Calculated properties

Within LAK on r2SCAN geometries, an O atom (bonded to 2 In and 2 Zn; 3.20 Å from the defect) at interstitial H (charge +1; as a hydroxyl; nearest metals Ga at 2.4 Å, In at 2.6 Å, In at 2.8 Å, Zn at 2.9 Å and Ga at 3.1 Å) in amorphous InGaZnO4 (cooled at 270 K/ps) (remark: such values missed their lab check; a learned potential made the glass) is found to have a quadrupole coupling C_Q of ¹⁷O of -2.20 MHz.